Calculated properties

Task: estimate the r2SCAN on r2SCAN+rVV10 geometries result for a surface O atom (bonded to Si, and to C of the adsorbate; 2.3 Å below the adsorbate-free surface's top heavy atom) beside reacted C2H2 (inserted into a surface Si-O bond) on non-crystalline SiO2 carrying 4.1 OH per nm² of surface (surface coverage 0.69 nm⁻²) (remark: one small patch, and a learned potential made the glass; the surface is metastable, as it has a lower form; other products may be lower).
Answer: Bader effective charge of oxygen in the ground state -1.42 e and q_Bader(O) with the core hole (hole charge included) -0.80 e

Q: What does DFT-r2SCAN give for N replacing O adjacent to the H interstitial in m-HfO2 (charge 0, on the O site with 3 Hf at 2.04 to 2.14 Å, atom: O with 4 Hf at 2.12 to 2.28 Å and 1 N at 2.58 Å, 2.6 Å from the defect)?
A: The ground-state partial charge on oxygen from Bader analysis is -1.36 e and the Δq_Bader(O) relative to the pristine bulk is -0.01 e.